crystal & symmetry & case & functional & remark & result \\
\hline
Zr2S3Te & Pmn21 & -3% biaxial strain in the (010) plane, other dimensions held & rev-vdW-DF2 & - & mean distance to the nearest neighbour 2.561 Å; shortest distance from Te to its first shell of neighbours 2.851 Å; longest distance from Te to its first shell of neighbours 2.952 Å \\
FeNi$_{3}$ & Pmmm, No. 47 & same cell size and shape as PdNi$_{3}$ & DFT-PBE & - & mean distance to the nearest neighbour 2.556 Å; mean distance from the Fe site to its 12 nearest neighbours 2.584 Å \\
rock-salt KCl & Fm-3m & -3.6% biaxial strain in the (001) plane, other dimensions held & DFT-PBE & - & mean distance to the nearest neighbour 3.076 Å; shortest distance from K to its first shell of neighbours 3.076 Å; longest distance from K to its first shell of neighbours 3.191 Å \\
half-Heusler yttrium palladium bismuthide & - & +3% [110] uniaxial strain, lateral dimensions fixed & DFT-PBE & - & mean distance to the nearest neighbour 2.918 Å; shortest distance from Bi to its first shell of neighbours 2.918 Å; longest distance from Bi to its first shell of neighbours 2.961 Å \\
VMnAg$_{5}$ & Cm, No. 8 & [010], [001] shear strain component = +2.25% & DFT-PBEsol & not the ground state & mean distance to the nearest neighbour 2.774 Å; shortest distance from V to its first shell of neighbours 2.770 Å; longest distance from V to its first shell of neighbours 2.909 Å \\
GeS & - & sheet, on the lattice of GeSe & DFT-PBEsol & - & mean distance to the nearest neighbour 2.365 Å; height between the outermost atoms 2.389 Å; mean distance from the S site to its 3 nearest neighbours 2.497 Å \\
HfSSe & - & 2D slab, isotropic in-plane strain of +1% & DFT-PBEsol & - & mean distance to the nearest neighbour 2.576 Å; height between the outermost atoms 2.977 Å; shortest distance from S to its first shell of neighbours 2.531 Å; longest distance from S to its first shell of neighbours 2.531 Å \\
YInAl2O6 & R32 & on the lattice of LaYAl2O6 & DFT-PBE & - & mean distance to the nearest neighbour 1.994 Å; mean distance from the In site to its 3 nearest neighbours 2.149 Å \\
rutile hafnium oxide & P4$_{2}$/mnm, No. 136 & - & DFT-PBE & doubtful & mean distance to the nearest neighbour 2.095 Å \\
zinc tin nitride (ZnSnN$_{2}$) & P3m1, No. 156 & same cell size and shape as ZnGeN$_{2}$ & DFT-PBE & - & mean distance to the nearest neighbour 1.956 Å; mean distance from the Sn site to its 4 nearest neighbours 2.023 Å \\
TiSiC$_{2}$ & P3m1, No. 156 & (0001) biaxial strain, ε$_{∥}$ = +1.5%, ε$_{⊥}$ = 0 & DFT-PBEsol & - & mean distance to the nearest neighbour 1.930 Å; shortest distance from Si to its first shell of neighbours 1.890 Å; longest distance from Si to its first shell of neighbours 1.960 Å \\
SnSi2Ge3 & I-4m2 & +2.4% shear strain between [100] and [001] & DFT-PBE & - & mean distance to the nearest neighbour 2.476 Å; shortest distance from Ge to its first shell of neighbours 2.443 Å; longest distance from Ge to its first shell of neighbours 2.639 Å \\